We ran DD-RSH-CAM on substitutional lithium on the cadmium site in CdMg₃Te₄ (P4̄3m, cubic) (alloy with an ordered atomic arrangement) and found that its Li–Te nearest-neighbour bond length for charge +1 is 2.61 Å and its magnitude of the Li displacement from its lattice site for defect charge +1 is 0.52 Å.

When substitutional lithium on the antimony site in tellurantimony (diantimony tritelluride) is calculated with hybrid DFT (HSE06), the Li–Te nearest-neighbour bond length for charge -2 is 2.90 Å and the magnitude of the Li displacement from its lattice site for defect charge -2 is 0.04 Å.